First-principles data

[r2SCAN] orthorhombic IrPt2Cu (Pmmm) (remark: without LO-TO splitting): highest optical phonon frequency at Γ = 196 cm^-1
[HSE06] rhombohedral Pb2Cd2S3Se (R-3m): computed min. direct gap = 1.409 eV
[HSE06] MgCuZn3O5 (Imm2): net magnetization = 0.10 Bohr magnetons per atom
[HSE12s] TaWRu4 (Cmmm): computed band-gap energy = 0.00 eV